crystal  space group  case  functional  remark  result
RhAl  Pm-3m, cubic  randomly distributed O interstitials, N_defects/N_sites = 2.8/100  r2SCAN on PBEsol geometries  -  estimated relative weight of Rh states in the Fermi-level PDOS 94 %; estimated relative weight of Al states in the Fermi-level PDOS 5 %; estimated relative weight of O states in the Fermi-level PDOS 2 %
Ti,C-codoped wurtzite AlN with 2.08% of the cation sites occupied by Ti and 2.08% of the anion sites by C  -  fully relaxed Al47TiCN47 supercell, one special quasi-random structure  DFT-LDA  not checked against measurements  a-axis length 3.097 Å; c lattice parameter 4.943 Å
Al(111)-supported Ag6 cluster  -  lowest-energy non-flat-lying structure  r2SCAN+rVV10  -  minimum Ag–Ag distance within the cluster 2.69 Å; shortest adsorbate–Al(surface) distance 2.58 Å; Σm_Hirshfeld over the cluster atoms (spin only) 0.0 μB; cluster–support adhesion energy, E_adh (gas-phase cluster fixed in the adsorbed geometry as reference, positive for binding) 7.41 eV
sapphire (Al2O3)  -  tantalum substitutional on aluminum  r2SCAN with HSE06 band edges  spin-orbit coupling matters here, and is left out; less sure for a partly filled d or f shell; the host's gap may be too narrow  (+2/+1) defect level above the top of the valence band 4.52 eV; (+2/+1) defect level below the bottom of the conduction band 3.59 eV; (+1/0) defect level above the top of the valence band 5.60 eV; (+1/0) defect level below the bottom of the conduction band 2.51 eV; (0/-1) defect level above the top of the valence band 6.85 eV; (0/-1) defect level below the bottom of the conduction band 1.26 eV
HfZrO4  Cmmm  interstitial As  DD-RSH-CAM  a lower state may be missing; a charge may not be stable; this method missed its lab check on levels  no-phonon line energy for hole trapping by the defect in charge state -4 5.76 eV; relaxation energy E_rel (hole capture, initial charge -4) 0.65 eV; average phonon energy ⟨ħω⟩ for hole trapping at a defect of charge -4 64 meV; lower limit on the Huang–Rhys factor for hole capture by a center of charge -4 10.1; classical activation barrier to radiationless hole capture at a centre of charge -4 10.08 eV; peak emission energy E_em for hole capture at charge -4 (if radiative) 5.11 eV
Sr-substituted polar orthorhombic Hf0.5Zr0.5O2 with Sr on 3.12% of cation sites and 1.56% of the O sites vacant to compensate it  -  (111) film, -1% biaxial strain, Zr16Hf15SrO63 SQS cell, single domain, axis 1 = long axis, axis 3 ∥ P (fluorite reference)  r2SCAN+rVV10  not checked against measurements  clamped-film piezoelectric coefficient d33,f along the film normal -3.26 pm/V
monoclinic HfO2(010) between TiN(001) electrodes with 3.7 more O per nm²  -  Si on Ti's site (0.4 Å outside the electrode's outer plane; nearest its centre are Si at 0.0 Å, O at 1.7 Å and N at 1.8 Å) in a stack  PBEsol on r2SCAN geometries  atoms' shifts narrowly missed their lab check; one small model of the interface  defect-induced Ti 2p core-level binding-energy shift without final-state effects, for an individual atom 2.9 Å from the defect centre -0.12 eV; defect-induced Ti 2p core-level binding-energy shift without final-state effects, for an individual atom 3.1 Å from the defect centre 0.05 eV; defect-induced Ti 2p core-level binding energy shift (initial-state approximation, single atom at 3.2 Å from the defect centre, lower-valued of 2 groups there) -0.04 eV; change in Ti 2p binding energy on introducing the defect (initial-state model, single atom, higher in value of 2 kinds of site 3.2 Å from the defect centre) 0.08 eV; defect-induced Ti 2p core-level binding-energy shift without final-state effects, for an individual atom 3.3 Å from the defect centre 0.10 eV; defect-induced O 1s core-level binding-energy shift without final-state effects, for an individual atom 3.3 Å from the defect centre 0.01 eV
a-Si3N4 slab terminated by NH2 (4.3 nm⁻²) and NH (4.3 nm⁻²)  -  MoCl5 adsorbed on a full inhibitor layer of dichlorodimethylsilane (bound by SiMe2Cl2 + H* → SiC2H6Cl* + HCl; 2.6 per nm²), slab cell with a surface area of 1.16 nm²  r2SCAN+rVV10  not checked against measurements; its electronic state is in doubt; one patch of a glass that a learned potential made; the slab has a lower form  adsorption energy for molecular (undissociated) adsorption, negative if favorable -0.61 eV
free-standing 2H-MoSe2 monolayer with Ni at the Mo site  -  -  HSE  may be a broken-symmetry spin state; such sites, shapes and spins missed their lab check  N_↑ − N_↓ (q = -2) 0.0 μB
MoCl5* → MoCl4* + Cl* on Mo(110) precovered with 10.7 H/nm²  -  lateral cell area: 1.12 nm²  harmonic transition-state theory on rev-vdW-DF2  this method missed its lab check on clean surfaces' barriers; the layer rearranges into a higher form than its reference, and a lower one may exist; an adsorbed state may be short-lived; it may split as it lands; a ligand has nearly left the adsorbed molecule; the saddle has no imaginary mode on a rigid slab; may be too fast, as any rise to the separated fragments isn't counted  log10 k_fwd (s⁻¹) at 200 °C 12.0; log10 k_fwd (s⁻¹) at 300 °C 12.0; log10 k_fwd (s⁻¹) at 400 °C 12.1
wurtzite AlN  P63mc  Pt on Al's site, in its lowest form at each charge  HSE  not checked against measurements  (0/-1) defect level above the top of the valence band 2.84 eV; pressure coefficient of the (0/-1) charge transition level with respect to the valence band edge 7 meV/GPa; pressure coefficient of the depth of the (0/-1) charge transition level below the conduction band edge 36 meV/GPa
gas-phase ion-pair formation e⁻ + c-C6H12 → C6H11⁺ (SMILES [CH]1CCCCC1) + H⁻ + e⁻  -  parent molecule: cyclohexane  ωB97M-V//ωB97X-D3(BJ)  not checked against measurements  thermodynamic threshold energy at 0 K 10.33 eV
the gas-phase dissociative electron attachment e⁻ + MnCpF → MnCp⁻ + F  -  -  r2SCAN-D4//ωB97X-D3(BJ)  not checked against measurements  thermodynamic threshold energy at 0 K 5.08 eV
a-Ga2O3 with interstitial H  -  180-atom cell, configuration 7, Fermi energy at the conduction band edge, ½H2 reference  DD-PBE0  a learned potential made the glass; not checked against measurements  formation energy at the most stable site in charge state +1 0.24 eV; formation energy of the charge -1 defect at its most stable site, with only hydrides counted in the -1 state -0.21 eV
gaseous Si(CH3)3(OSiH2OSiH2OH)  -  -  ωB97X-D3(BJ)  -  molecular dipole moment 2.82 D
β-ZrF4(100) slab  -  reaction Zr(OCH3)2* + F* + CH3OH(g) → Zr(OCH3)3* + HF(g) at a top Zr atom (originally bonded to 6 F), A = 1.54 nm² per surface cell  HSE06-D3(BJ)//r2SCAN+rVV10  not checked against measurements; a state may be metastable  reaction energy of ligand uptake 0.48 eV